First-principles data

| compound | symmetry | system | functional | remark | result |
|---|---|---|---|---|---|
| beta-Si₃N₄ | P6₃/m | point defect Ptᵢ, S = 1/2 center with charge -1 and symmetry close to C_3h | PBEsol on HSE06 geometries | this charge is never the stable one | net spin on all the N atoms 0.51 electrons; net spin on all the Pt atoms 0.35 electrons; net spin on all the Si atoms 0.13 electrons |
| sinoite (Si₂N₂O) | - | point defect N_O, 0 charge state, S = 1/2, symmetry close to Cs | r2SCAN on HSE06 geometries | - | net spin on all the N atoms 0.98 electrons; net spin on all the O atoms 0.01 electrons; net spin on all the Si atoms 0.00 electrons |